Computed values

At the DFT (r2SCAN) level, InZr2(PO4)3 (R-3c) shows a density of states effective mass for electrons of 11 m_e, an effective density of states in the conduction band at 300 K of 9.3e+20 cm⁻³, an energy difference between the first and second conduction bands of 0.00 eV, an effective mass of holes of 12 m_e, an effective hole mass for density of states calculations of 13 m_e and an effective density of states in the valence band at 300 K of 1.2e+21 cm⁻³.